Computed values

We ran DFT-r2SCAN on an O vacancy near the interface of orthorhombic Hf0.5Zr0.5O2(100) on amorphous Al2O3 (2.3 Å into the amorphous Al2O3 from interface 1, at a site bonded to 3 Al) (remark: one site in one model; a metastable level in HSE06; the same calculation in HSE06 missed its lab check) and found that its trap level E_t(+1/0) referenced to E_V of orthorhombic Hf0.5Zr0.5O2 is 2.91 eV.

We ran HISS on Si-on-Hf substitution near the interface between an orthorhombic Hf0.5Zr0.5O2(100) overlayer and amorphous SiO2 (4.5 Å into orthorhombic Hf0.5Zr0.5O2 from interface 1, site bonded to 7 O) (remark: one site in one model; a metastable level in HSE06; the same calculation in HSE06 missed its lab check) and found that its trap level E_t(0/-1) referenced to E_V of orthorhombic Hf0.5Zr0.5O2 is 5.89 eV and its trap level E_t(-1/-2) referenced to E_V of orthorhombic Hf0.5Zr0.5O2 is 5.73 eV.